Calculations on CaPdGa₂Si in Imm2, orthorhombic with DFT-PBEsol yield a bulk modulus K of 89 GPa.